DFT results

With rev-vdW-DF2, we obtain for gaseous Zn2(S2CNEt2)4 (from the crystal with space group P21/c, Z = 2 per primitive cell) a lowest harmonic wavenumber of 7 cm-1.